aluminium nitride, complex formed by a B atom occupying an Al lattice site and a vacant N site, charge +2, spin 1/2, about Cs symmetry, nucleus: Al with 4 N at 1.88 to 1.91 Å, 3.0 Å from the atom with the most spin, mean of 2 alike by PBEsol on HSE06 geometries (remark: the isotropic part lacks core polarization) → ²⁷Al Fermi contact coupling A$_{iso}$ 13.0 MHz, b(²⁷Al) = (A$_∥$ − A$_{iso}$)/2 0.86 MHz
α-Al2O3 [R-3c], interstitial Rh, charge +1, spin 1, about S6 symmetry, nucleus: Al with 6 O at 1.83 to 1.98 Å, 3.7 Å from the atom with the most spin, mean of 6 alike by PBEsol on HSE06 geometries (remark: the isotropic part lacks core polarization) → ²⁷Al Fermi contact coupling A$_{iso}$ 4.63 MHz, b(²⁷Al) = (A$_∥$ − A$_{iso}$)/2 0.61 MHz